DFT results

Within r²SCAN, Ga2Al4IrCe (P4/mmm) (pressurized to 3 GPa) is found to have a D(E) averaged from about 0.2 eV below to about 0.2 eV above EF of 0.664 states/eV per atom.
Within optB88-vdW, FePdNi6 (P-6m2) is found to have a D(E) averaged from about 0.2 eV below to about 0.2 eV above EF of 1.379 states/eV per atom, a degree of spin polarisation around EF of -76.43 % and a maximum local spin moment of 2.816 Bohr magnetons.
Within GGA-PBEsol, shandite-type In2Ni3Se2 ((0001) in-plane biaxial strain of +2%, no out-of-plane cell relaxation) is found to have a D(E) averaged from about 0.2 eV below to about 0.2 eV above EF of 0.567 states/eV per atom, an E_strained − E_unstrained of 7.454 meV atom⁻¹ and an average in-plane stress (tensile positive) of 3.506 GPa.
CoLi3C4 (Immm) was studied in r2SCAN+rVV10, where its D(E) averaged from about 0.2 eV below to about 0.2 eV above EF equals 0.106 states/eV per atom, its degree of spin polarisation around EF equals -15.77 % and its maximum local spin moment equals 0.423 Bohr magnetons.
Within MS1, SnAgRhHf (F-43m) (keeping the TiRhAgSn lattice) is found to have a D(E) averaged from about 0.2 eV below to about 0.2 eV above EF of 0.242 states/eV per atom and a Fermi-surface average of vF of 3.152 10⁵ m/s.
Within EV93, MoIr3 (P63/mmc) (remark: doubtful: the average over energy may be far from the value at the Fermi level itself, and can even change the other way) is found to have a D(E) averaged from about 0.2 eV below to about 0.2 eV above EF of 0.608 states/eV per atom.
Within r²SCAN, NiPd3Fe3Mn (Pmm2) is found to have a D(E) averaged from about 0.2 eV below to about 0.2 eV above EF of 0.606 states/eV per atom, a degree of spin polarisation around EF of -56.43 % and a maximum local spin moment of 3.892 Bohr magnetons.
Within v2-sregTM, MnB4 (Immm) (+3% shear, axes [001] and [100]) is found to have a D(E) averaged from about 0.2 eV below to about 0.2 eV above EF of 0.117 states/eV per atom, a degree of spin polarisation around EF of -21.32 % and a maximum local spin moment of 0.620 Bohr magnetons.
Within SG4, HgGe3C2 (P3m1) (keeping the PbGe3C2 lattice) (remark: doubtful) is found to have a D(E) averaged from about 0.2 eV below to about 0.2 eV above EF of 0.382 states/eV per atom.
Au5Cu3 (I4mm) (at 2 GPa) was studied in r2SCAN+SOC, where its D(E) averaged from about 0.2 eV below to about 0.2 eV above EF equals 0.270 states/eV per atom.
Cu5Rh (P2/m) was studied in r²SCAN, where its D(E) averaged from about 0.2 eV below to about 0.2 eV above EF equals 0.475 states/eV per atom, its degree of spin polarisation around EF equals -9.53 %, its VRH shear modulus G equals 59.76 GPa, its Young's modulus (Voigt–Reuss–Hill average) equals 161.2 GPa, its maximum local spin moment equals 0.370 Bohr magnetons and its VRH Poisson's ratio equals 0.349.
Within BEEF-vdW, Al5Ir4 (P-1) is found to have a D(E) averaged from about 0.2 eV below to about 0.2 eV above EF of 0.278 states/eV per atom.
PtSc6Se2 (P-62m) was studied in HISS+SOC, where its D(E) averaged from about 0.2 eV below to about 0.2 eV above EF equals 0.705 states/eV per atom.
Zn2SnPbTe4 (C2/m) (keeping the CdSnZn2Te4 lattice) was studied in MS-PBEl, where its D(E) averaged from about 0.2 eV below to about 0.2 eV above EF equals 0.287 states/eV per atom.
Within MVS, GaInHf6N (F-43m) is found to have a D(E) averaged from about 0.2 eV below to about 0.2 eV above EF of 0.800 states/eV per atom.
Rh2V5Ta (P-4m2) ((001) in-plane biaxial strain of +2%, no out-of-plane cell relaxation) was studied in r²SCAN (remark: doubtful: the average over energy may be far from the value at the Fermi level itself, and can even change the other way), where its D(E) averaged from about 0.2 eV below to about 0.2 eV above EF equals 0.720 states/eV per atom.
Within r²SCAN, AgCoLa2 (R-3m) is found to have a D(E) averaged from about 0.2 eV below to about 0.2 eV above EF of 0.467 states/eV per atom and a relative energy E_rel (reference: P21/m structure) of 92.44 meV atom⁻¹.
CuCo4Ti (F-43m) was studied in rev-vdW-DF2, where its D(E) averaged from about 0.2 eV below to about 0.2 eV above EF equals 1.386 states/eV per atom, its degree of spin polarisation around EF equals -60.95 % and its maximum local spin moment equals 1.085 Bohr magnetons.
Within GGA-PBEsol, Zn3Rh4Sb (I4/mmm) is found to have a D(E) averaged from about 0.2 eV below to about 0.2 eV above EF of 0.215 states/eV per atom, a VRH shear modulus G of 85.09 GPa, a Young's modulus (Voigt–Reuss–Hill average) of 223.5 GPa, an elastic stiffness c11 of 329.6 GPa, an elastic stiffness c12 of 116.2 GPa and an elastic stiffness c13 of 152.3 GPa.
ordered Ti1.5Hf1.5V (Immm) was studied in GGA-PBEsol, where its D(E) averaged from about 0.2 eV below to about 0.2 eV above EF equals 1.814 states/eV per atom.
AuSbSn (R-3m) was studied in AM05, where its D(E) averaged from about 0.2 eV below to about 0.2 eV above EF equals 0.392 states/eV per atom.
Hf2VSi2Ge (Cmmm) was studied in optB88-vdW, where its D(E) averaged from about 0.2 eV below to about 0.2 eV above EF equals 0.670 states/eV per atom.
Within GGA-PBEsol, Y3PSb2 (P-3m1) ((0001) in-plane biaxial strain of +1.5%, no out-of-plane cell relaxation) is found to have a D(E) averaged from about 0.2 eV below to about 0.2 eV above EF of 0.177 states/eV per atom, an E_strained − E_unstrained of 5.696 meV atom⁻¹ and an average in-plane stress (tensile positive) of 2.279 GPa.
Within v2-sregTM, Fe2Pr2O3Se2 (I4/mmm) (under biaxial strain of -1.5% in the (001) plane) is found to have a D(E) averaged from about 0.2 eV below to about 0.2 eV above EF of 0.790 states/eV per atom, a degree of spin polarisation around EF of 76.91 % and a maximum local spin moment of 3.066 Bohr magnetons.